Compound & Symmetry & Method & Calculated min. direct gap [eV] \\
\hline
YSc$_{2}$InN$_{4}$ & #12 & r²SCAN & 1.657 \\